Calculated properties

Within revTPSS, Cd substituting for In in InAl2P3 (space group P3m1) (under -2.4% of biaxial strain in the (0001) plane ({111} on the underlying cubic axes), 1 in 4) (remark: doubtful: it includes the strain energy of another functional's geometry) is found to have a substitutional energy of 0.74 eV.
A Cu_{Rh} center in face-centered cubic Rh (sublattice concentration 1/27) was studied in PBEsol, where its substitutional energy equals 0.53 eV.
Within PBE, a Cl_{N} center (site 3 of 4) in ordered W0.5Mo0.5N (space group P3m1, No. 156) (sublattice concentration 1/16) (remark: doubtful: it includes the strain energy of another functional's geometry) is found to have a substitutional energy of 4.56 eV.
A Sn_{Mo} center (site 2 of 2) in MoN (space group P63/mmc, No. 194) (sublattice concentration 1/16) was studied in PBE, where its substitutional energy equals 3.79 eV.
Zn substituting for Co in Co2NiSi6 (space group P-3m1) (1 in 8) was studied in LDA (remark: doubtful), where its substitutional energy equals 3.10 eV.
Within PBEsol, a Cd_{Al} center in rhombohedral perovskite BiAlO3 (sublattice concentration 1/8) (remark: doubtful) is found to have a substitutional energy of 7.32 eV.
Within PBE, an Al_{Zn} center (next to 2 S and 2 Se) in Zn3S2Se (space group Imm2, No. 44) (sublattice concentration 1/15) (remark: doubtful: it includes the strain energy of another functional's geometry) is found to have a substitutional energy of 0.92 eV.
Within PBE, a Mo_{Nb} center in L21 NbFe2Al (sublattice concentration 1/8) is found to have a substitutional energy of 0.88 eV.
Within optB88-vdW, a Pb_{Ti} center in TiAlO3 (space group R-3, No. 148) (sublattice concentration 1/8) (remark: doubtful: it includes the strain energy of another functional's geometry) is found to have a substitutional energy of 5.73 eV.
A Se_{As} center (next to 2 Cd and 2 Sb) in Cd2SbTaAs4 (space group Pmm2, No. 25) (sublattice concentration 1/16) was studied in rev-vdW-DF2 (remark: doubtful: it includes the strain energy of another functional's geometry), where its substitutional energy equals -0.50 eV.
C substituting for N in a sheet of BN (1 in 16) was studied in MACE-MPA-0 (machine-learned potential), where its substitutional energy equals 4.32 eV.
A B substitutional on Zn in ordered Mg0.6Zn0.4O (space group Immm) (1 in 10) was studied in PBEsol+D3 (remark: doubtful: it includes the strain energy of another functional's geometry), where its substitutional energy equals 2.19 eV.
Within SevenNet-l3i5 (machine-learned potential), a Sn_{Al} center in YInScAlO6 (space group R3, No. 146) (sublattice concentration 1/4) is found to have a substitutional energy of 4.41 eV.
A Ta_{Sr} center in SrGa2 (space group P6/mmm, No. 191) (sublattice concentration 1/8) was studied in vdW-DF2 (remark: doubtful: it includes the strain energy of another functional's geometry), where its substitutional energy equals 5.40 eV.
Within rev-vdW-DF2, a C_{As} center in BAs (space group P63/mmc, No. 194) (sublattice concentration 1/24) is found to have a substitutional energy of 0.34 eV.
Li substituting for Ge (site 1 of 3) in SnGe3C4 (space group Pm) (1 in 12) was studied in PET-OMAD-S (machine-learned potential), where its substitutional energy equals 1.23 eV.
A Zn_{Ga} center in alpha-Ga2O3 (sublattice concentration 1/16) was studied in PET-OMat-S (machine-learned potential), where its substitutional energy equals 2.00 eV.
Within PBEsol, a Ge_{P} center in SrZn2P2 (space group P-3m1, No. 164) (sublattice concentration 1/12) is found to have a substitutional energy of 1.59 eV.
Within optB88-vdW, a Ti_{Sc} center in C15 ScNi2 (sublattice concentration 1/8) (remark: doubtful: it includes the strain energy of another functional's geometry) is found to have a substitutional energy of 0.67 eV.
Within r2SCAN, N substituting for O in Sc2O3 (space group R-3c) (1 in 24) is found to have a substitutional energy of 5.60 eV.
A Mn_{Ti} center in TiAu4 (space group C2/m, No. 12) (sublattice concentration 1/6) was studied in PBE, where its substitutional energy equals 0.90 eV.
Within rev-vdW-DF2, a Cl_{Se} center in Pd2Te2SeS (space group Pm, No. 6) (sublattice concentration 1/4) (remark: doubtful: it includes the strain energy of another functional's geometry) is found to have a substitutional energy of -0.40 eV.
Within PBE, Nb substituting for Ti in cubic SrTiO3 (space group Pm-3m) (1 in 8) (remark: doubtful) is found to have a substitutional energy of 1.01 eV.
A Cd_{Ag} center in fcc Ag (sublattice concentration 1/27) was studied in PBE (remark: doubtful), where its substitutional energy equals -0.34 eV.